Simulation summary

PET-OMAD-S (machine-learned potential) predicts that RbCdAsBr$_3$Cl$_3$ (P1, #1) has an isotropic shear modulus μ (Hill approximation) of 5.16 GPa, an isotropic Young's modulus in the Voigt–Reuss–Hill (VRH) scheme of 13.79 GPa, a Poisson's ratio (Voigt–Reuss–Hill average) of 0.335, a longitudinal sound velocity v$_l$ (polycrystalline) of 2.453 km s⁻¹, a shear sound speed (polycrystalline) of 1.221 km s⁻¹ and an elastic Debye temperature θ$_D$ of 127.2 K.
hybrid DFT (HSE06) predicts that NbIrCo (P6$_3$/mmc, #194) (+3.6% uniaxial strain along [11-20]) (remark: without LO-TO splitting) has a highest phonon wavenumber at q = 0 (without LO–TO splitting) of 242 cm-1.